First-principles data

| Formula | System | Theory | Remark | Result |
|---|---|---|---|---|
| Sn atom dissolved interstitially in amorphous W2C | relaxed from the largest voids, mean over sites | r2SCAN | a learned potential made the glass | net atomic charge of Sn from Bader analysis, saddle point of the easiest hop 0.24 e; Bader volume of Sn at the transition state of the easiest hop 17.2 Å3; magnetic moment on Sn at the transition state for the lowest-energy-barrier hop 0.0 μB; dNN(Sn) at the saddle point of the lowest-barrier hop 2.30 Å |
| polar orthorhombic (Pca21) ZrO2 with Ba on 3.12% of the cation sites and compensating vacancies on 1.56% of the O sites | stress-free, one quasi-random Zr31BaO63 cell | PBEsol | not checked against measurements | bulk modulus (Voigt–Reuss–Hill average) 192 GPa; arithmetic mean of the Voigt and Reuss shear moduli 96 GPa |
| gas-phase electron-impact dissociative ionization NiOCl + e⁻ → O⁺ + NiCl + 2e⁻ | - | CCSD(T)//ωB97X-D3(BJ) | not checked against measurements; some of this molecule's thresholds have a large triples correction | thermochemical threshold at 0 K 17.33 eV |
| bare RuAl(110) | Cl atom (in ClIn; bonded to In, and to Ru of the surface) of reacted InCl3 (split into ClIn (on Ru) and 2 × Cl (on Al and Ru)), coverage 1.00 per nm² | RPBE ΔSCF on r2SCAN+rVV10 geometries | not checked against measurements; other products may be lower | Cl 2p3/2 binding energy shift relative to Cl bonded to In in gas-phase InCl3 (work function of the adsorbate-free surface added) -3.06 eV |
| amorphous Al2O3 | one Ne atom, at one cell's bottleneck, in a ring of 5 Al and 5 O atoms, centred 1.81 Å from the nearest atom of the undisturbed glass, closest contact Ne to O 2.13 Å | r2SCAN+rVV10 | a learned potential made the glass; bonds of the glass change | length of the activated jump 5.3 Å; greatest start-to-end displacement of an atom of the glass matrix in the activated hop 0.2 Å; ETS − E(shallower site) for that single hop at coarser settings 1.99 eV; Em of that single hop from its lower-energy site (coarser settings) 2.16 eV |
| electron-attachment-induced fragmentation of vapor-phase WH2F2 into WH2F⁻ and neutral F | - | PBE0-D3(BJ)//ωB97X-D3(BJ) | not checked against measurements; a ground state's spin is unsure | thermochemical threshold at 0 K 4.63 eV |
| dimerized Si0.5Ge0.5(100) with OH at the Si end and H at the Ge end of each dimer, on alternating sides of the row | etch step (*Ge)(*GeH)(*Si)Si(OH) + HBr(g) → (*Ge)(*GeH)SiBr(OH) + *SiH (HBr breaking the Si-Si back bond), at the Si that starts bonded to O at 1.66, Si at 2.36, Ge at 2.40 and Ge at 2.47 Å, whose 2.36 Å bond breaks, 1.22 nm² cell | HSE06-D3(BJ)//r2SCAN+rVV10 | r2SCAN+rVV10 missed its lab check on barriers; a lower path may exist; one random arrangement of the alloy; other bonds change too | barrier height ΔE‡ above the adsorbed pre-reaction complex 1.26 eV; transition-state energy relative to the separated reactants 0.76 eV; backward barrier 1.39 eV |
| an adlayer of CH3O on Mo/Si-terminated tetragonal MoSi2(110) | 1.25 nm² cell | optB88-vdW//rev-vdW-DF2 | not checked against measurements; the surface itself rearranges; at best metastable in rev-vdW-DF2; may be far too high, as forms that rebuild the surface were set aside | adsorbate formation energy, averaged over all adsorbates at 11.2/nm², with respect to CH4(g), H2O(g) and H2(g) 0.64 eV; adsorbate formation energy, averaged over all adsorbates at 12.8/nm², with respect to CH4(g), H2O(g) and H2(g) 1.26 eV |